Calculated properties

Calculations on CuAuS4Cl2 (space group C2) with SevenNet-0+D3(BJ) (machine-learned potential) yield a highest zone-centre vibration of the computed cell of 471.9 cm⁻¹ and an energy of mixing from AuS2Cl and CuS2Cl in the C2221 structure of 7.156 meV/atom.
Calculations on orthorhombic Al6MoNb (space group Cmmm, #65) with LAK yield a volume of 15.5 Å³ per atom.
Calculations on orthorhombic CuKO (space group Cmcm, #63) with AFQMC yield a cohesive energy of 3.482 eV/atom.
With HSEsol, we obtain for Ga3Al2P3Sb2 (space group R3m) a theoretical smallest direct gap of 0.343 eV.
Calculations on orthorhombic Hg3S2Te2Zn (space group Pmm2, #25) with PBEsol yield a theoretical band gap of 0.00 eV.
Calculations on cubic O3SiSr (space group Pm-3m, #221) (P = 15 GPa) with SG4 yield a theoretical band gap of 3.76 eV.
With MACE-MPA-0 (machine-learned potential), we obtain for monoclinic Ag2CdGeS2Te2 (space group C2, #5) a volume of 28.3 Å³ per atom.
With CHGNet 0.3.0 (machine-learned potential), we obtain for monoclinic AsCd4Cs2K2P3 (space group Cm, #8) (P = 0.5 GPa) a volume of 31.3 Å³ per atom.
Calculations on rhombohedral CrMn3Mo2 (space group R-3m, #166) (+1% (0001) biaxial strain) with MACE-MPA-0 (machine-learned potential) yield an energy relative to the unstrained cell of 2.651 meV/atom and a mean in-plane stress, positive in tension of 3.227 GPa.
Calculations on tetragonal CuMgRuZr (space group P4mm, #99) with PBEsol yield a volume of 16.2 Å³ per atom.
Calculations on tetragonal HfIrRuSi2 (space group I-4m2, #119) with MACE-MPA-0 (machine-learned potential) yield an energy of formation of -0.84 eV per atom.
With PBEsol, we obtain for trigonal AlGa3N2P2 (space group P3m1, #156) an elastic Debye temperature of 467.2 K.